Calculated properties

clean C54 TiSi<sub>2</sub>(001) surface, surface Ti atom (bonded to 8 Si, and to O of the adsorbate; level with the adsorbate-free surface's top heavy atom; one of 2 alike) beside intact adsorbed EtCOOH, coverage 0.64 × 10¹⁴ cm⁻² / r2SCAN+rVV10 (remark: the thin slab distorts; the surface is metastable, as it has a lower form; a bond of the surface opens) / shortest bond length Ti-Si 2.55 Å / longest bond length Ti-Si 2.89 Å / bond length Ti-O (to the adsorbate) 2.32 Å
ZnTe (space group F-43m), Sb on Zn's site / r2SCAN+rVV10 / distance from the Sb atom to its nearest neighbour, Te (charge +2) 2.84 Å / displacement of the Sb atom from the lattice site (charge +2) 0.01 Å / distance from the Sb atom to its nearest neighbour, Zn (charge -1) 2.59 Å / displacement of the Sb atom from the lattice site (charge -1) 1.02 Å / distance from the Sb atom to its nearest neighbour, Zn (charge -2) 2.59 Å / displacement of the Sb atom from the lattice site (charge -2) 1.50 Å
Pd<sub>5</sub>Ca (space group P6/mmm, #191) / DFT-r2SCAN (remark: not checked against measurements) / electron-phonon coupling constant λ 0.421 / transport electron-phonon coupling constant λ_tr (along a) 0.422 / transport electron-phonon coupling constant λ_tr (along c) 0.474 / logarithmic average phonon energy ω_log 10.4 meV
a-InGaZnO<sub>4</sub> (cooling rate 3 K/ps), Zn atom (bonded to 5 O at 1.92 to 2.29 Å), defect-free, melt-quenched sample 2 / DFT-r2SCAN (remark: such values missed their lab check; a learned potential made the glass; the sign means little, as η is near 1) / quadrupole coupling C_Q of ⁶⁷Zn -24.9 MHz / field-gradient asymmetry η 0.98
Ir<sub>3</sub>LaGe<sub>2</sub> (space group P6/mmm, #191), after r2SCAN structural relaxation / LAK + Boltzmann transport with a constant mean free path (remark: the same calculation in r2SCAN missed its lab check; so anisotropic that a polycrystal's value can lie far from the mean) / apparent carrier density from the size of the mean Hall coefficient at 295 K 2.62 ×10²² cm⁻³ / Hall mobility at 295 K per nm of mean free path 1.44 cm²/(V s)
Al<sub>0.67</sub>Sc<sub>0.33</sub>N with 16.7% cation-site Ga doping in the layered-hexagonal (h-BN-type) phase, layers held planar, in-plane lattice fixed to that of wurtzite (0001) at -2% biaxial strain, one Al<sub>24</sub>Sc<sub>16</sub>Ga<sub>8</sub>N<sub>48</sub> special quasirandom structure / DFT-r2SCAN (remark: not checked against measurements) / energy relative to the wurtzite film 418.1 meV per formula unit
gas-phase dissociative electron attachment e⁻ + CH3CHFCH3 → iPr⁻ + F, parent molecule: 2-fluoropropane / CCSD(T)//ωB97X-D3(BJ) (remark: not checked against measurements) / thermochemical threshold energy at 0 K 5.12 eV
bare Cu(111), reaction RuO4 → RuO3* + O* at a full inhibitor layer of pyrrole (bound by pyrrole → C4H4N* + ½ H2; 4.0 per nm²), 1.48 nm² cell / r2SCAN+rVV10 (remark: not checked against measurements; the inhibitors move aside, over an unknown barrier) / transition-state energy (relative to the separated reactants) -2.23 eV / activation barrier (from the adsorbed state) 1.08 eV / shift of the transition-state energy by the inhibitor (inhibited less uninhibited surface, each at its best site) 0.58 eV / reaction energy (from the separated reactants to the adsorbed products) -2.74 eV
gas-phase reaction Rh(OAc)3 + H2 → RhH(OAc)2 + AcOH / r2SCAN-D4//PBE0-D3(BJ) (remark: not checked against measurements) / reaction enthalpy at 298 K 39.2 kJ/mol
monoclinic (P21/c) HfO2 with Ni on 6.25% of the cation sites and compensating vacancies on 3.12% of the O sites, stress-free, one quasi-random Hf30Ni2O62 cell / DFT-PBEsol (remark: not checked against measurements) / calculated band gap (counting any defect levels) 0.61 eV
Cu<sub>2</sub>O(100) slab with 5.6 bridge-bonded OH per nm² (native Cu oxide model), MoCl5 adsorbed on a full inhibitor layer of aniline (bound by aniline + OH* → C6H6N* + H2O; 4.2 per nm²), 1.43 nm² of surface per supercell / transition-state theory on r2SCAN+rVV10 (remark: not checked against measurements; the adsorbed precursor is ionized, so this holds only at about one per cell; with estimated vibrations) / Arrhenius activation energy of molecular desorption (400 °C) 0.84 eV / log10 of the prefactor of molecular desorption in s⁻¹ (400 °C) 16.5 / log10 of the rate constant of molecular desorption in s⁻¹ (250 °C) 8.5 / log10 of the rate constant of molecular desorption in s⁻¹ (400 °C) 10.3 / log10 of the rate constant of molecular desorption in s⁻¹ (550 °C) 11.4
AlN, B<sub>Al</sub>–V<sub>N</sub> complex, in the q = +3 charge state / DFT-r2SCAN (remark: such values missed their lab check, which had only other elements) / initial-state Al 2p binding-energy shift from the perfect crystal (one atom 2.8 Å from the defect's centre) 1.75 eV / initial-state Al 2p binding-energy shift from the perfect crystal (mean over 2 atoms 3.0 Å from the defect's centre) 2.04 eV / initial-state Al 2p binding-energy shift from the perfect crystal (mean over 2 atoms 3.1 Å from the defect's centre) 1.31 eV / initial-state Al 2p binding-energy shift from the perfect crystal (one atom 3.2 Å from the defect's centre) 1.65 eV / initial-state Al 2p binding-energy shift from the perfect crystal (mean over 2 atoms 3.5 Å from the defect's centre) 1.22 eV / initial-state Al 2p binding-energy shift from the perfect crystal (mean over 2 atoms 3.7 Å from the defect's centre) 1.27 eV
gaseous Hf(NMe2)3, name: tris(dimethylamido)hafnium / binary-encounter-Bethe (BEB) theory on Hartree-Fock orbitals with an ωB97M-V threshold (remark: not checked against measurements; Hartree-Fock's electronic state may differ from DFT's) / total electron-impact ionization cross section at 50 eV 26.6 Å² / total electron-impact ionization cross section at 70 eV 28.1 Å² / total electron-impact ionization cross section at 100 eV 27.3 Å² / total electron-impact ionization cross section at 200 eV 21.6 Å² / total electron-impact ionization cross section at 500 eV 12.7 Å² / total electron-impact ionization cross section at 1000 eV 7.68 Å²
Ir<sub>3</sub>YB<sub>2</sub> (space group P6/mmm, #191), after r2SCAN structural relaxation / r2SCAN + Boltzmann transport with a constant mean free path (remark: this method missed its lab check; the bands' parts of the mean Hall coefficient nearly cancel, so unequal scattering could change even its sign; so anisotropic that a polycrystal's value can lie far from the mean) / ordinary weak-field Hall coefficient at 295 K (negative if electron-like) (field along a) 1.48 ×10⁻¹⁰ m³/C / ordinary weak-field Hall coefficient at 295 K (negative if electron-like) (field along c) -4.26 ×10⁻¹⁰ m³/C / ordinary weak-field Hall coefficient at 295 K (negative if electron-like) (averaged over directions) -0.434 ×10⁻¹⁰ m³/C
gaseous CH⁻, triplet, anion of: methylidyne / B2GP-PLYP-D3(BJ)//ωB97X-D3(BJ) (remark: the singlet is spin-contaminated, so the true gap is probably about twice this) / electronic energy of the singlet relative to the triplet 0.36 eV
the gas-phase dissociative electron attachment e⁻ + Ta(NtBu)(NH2)3 → Ta(NtBu)(NH2)2 + NH2⁻ / PBE0-D3(BJ)//ωB97X-D3(BJ) (remark: not checked against measurements) / thermochemical threshold energy at 0 K 3.80 eV